Computed values

1. reaction Pt(CH3)3(Cp)* → Pt(CH3)3* + (Cp)* on Si-terminated PtSi(011) (axes b < a < c) precovered with 5.7 I per nm², A = 1.58 nm²: r2SCAN+rVV10//rev-vdW-DF2 (remark: the same calculation in rev-vdW-DF2 missed its lab check on clean surfaces' barriers; the surface itself rearranges; the layer rearranges into a higher form than its reference, and a lower one may exist; the clean surface's value is doubtful; it binds differently on the clean surface) TS energy shift, covered minus clean surface, gas-referenced 1.00 eV
2. amorphous In-Ga-Zn oxide (In:Ga:Zn = 2:3:1), In atom (bonded to 6 O; 3.63 Å from the defect) at an O vacancy (charge +2; the missing O was bonded to 2 In and 1 Ga; nearest metals In at 2.1 Å, In at 2.4 Å, Ga at 2.8 Å, Ga at 3.1 Å and Zn at 3.3 Å): HSE06 on r2SCAN geometries (remark: such values missed their lab check, which had only other elements; a learned potential made the glass; includes a lasting rearrangement of the glass) C_Q(¹¹⁵In) 332 MHz
3. amorphous In-Ga-Zn oxide (In:Ga:Zn = 1:3:6), O atom (bonded to 1 In, 1 Ga and 1 Zn; 3.05 Å from the defect) at an O vacancy with one H 2.9 Å away (charge -1; as H on metal; the missing O was bonded to 1 Ga and 3 Zn; the metals nearest to the vacant site are Zn at 1.7 Å, Ga at 1.7 Å, Zn at 1.7 Å, Zn at 2.6 Å and Zn at 2.9 Å): HSE06 on r2SCAN geometries (remark: such values missed their lab check; a learned potential made the glass; metals trap two of the electrons, and in HSE06 such forms are almost never as stable as charge +1) NQCC C_Q for ¹⁷O 5.89 MHz
4. a shorted capacitor of wurtzite Al0.86Sc0.14N (0001) between W-ended WN(0001) electrodes, 8 cation planes thick, ordered alloy with zigzag chains of the rarer cation, NiAs-type WN strained to fit the film, abrupt single-domain model, at the interface that the polarization points away from: r2SCAN+rVV10 (remark: not checked against measurements) N_contacts/A for N(film)–W(electrode) 21.4 per nm², shortest contact distance between film N and electrode W atoms 2.12 Å, mean interfacial bond length between film N and electrode W 2.34 Å, N_contacts/A for Al(film)–W(electrode) 24.6 per nm², shortest contact distance between film Al and electrode W atoms 2.69 Å, mean interfacial bond length between film Al and electrode W 3.04 Å
5. InGaZnO4 (space group P2/m), Mg on Zn's site next to W on In's site, Ga and Zn ordered in rows, charge +1, spin 1, on the In site with 6 O at a mean 2.19 Å, about C1 symmetry, nucleus: O with 1 W at 2.02 Å, 1 Mg at 2.05 Å and 2 In at 2.20 to 2.26 Å, 2.02 Å from the atom with the most spin: HSE06 (remark: sensitive to the k-mesh) ¹⁷O principal hyperfine coupling constant (smallest in magnitude) 1.05 MHz, oxygen-17 hyperfine interaction tensor eigenvalue with the middle absolute value 2.09 MHz, principal component of A(¹⁷O) with the largest absolute value -7.22 MHz, core-polarization contribution to the ¹⁷O isotropic hyperfine coupling constant 0.55 MHz
6. interstitial C near SiO2 on the (0001)/(000-1) faces of 4H-SiC, model 3, 4.9 Å inside the a-SiO2 layer from interface 1, the (0001) Si face of 4H-SiC, (1 O, 1 Si) bonding in the +2 charge state, (1 O, 2 Si) in the -1 charge state: HSE06 (remark: one site in one model) spin-only total magnetic moment of the supercell, charge state 0 0.00 Bohr magnetons, C–O bond length, the shortest bond of the C atom, in charge state 0 1.219 Å, IAO partial charge on C (charge state 0) -0.25 e
7. splitting of the Hf–N bond of Hf(OH)3-NHHf(OH)3 (a molecular model of the oxidised surface of hafnium nitride) on reaction with H3PO4 in water, microsolvated by 3 additional H2O, etchant at 1 M, associative route (new group binds the metal first), not the lowest identified: ωB97M-V/SMD//B3LYP-D4 (remark: this method missed its lab check; the metal has fewer neighbors than in many solids, so may react far more easily than its film; the metal may hold too few waters; ωB97M-V's barriers on metals are below measured ones; forms with a further bridge, which can be much lower, were left out) overall free-energy barrier ΔG‡ (25 °C, largest climb from the reactants or any earlier minimum) 77.5 kJ mol⁻¹
8. NH/TiN(111) (1 ML, bulk-continuation N sites), N atom (bonded to 2 H, and to Ti of the surface) of intact adsorbed NH2, θ = 1.08 nm⁻²: PBEsol ΔSCF on r2SCAN+rVV10 geometries (remark: not checked against measurements; an idealized termination; at best metastable, as a reacted form is lower; a bond of the surface opens; the hole is probably overscreened in this small cell) N 1s BE shift from N with 3 bonded H neighbors in NH3 vapor (WF of the adsorbate-free surface added) -4.22 eV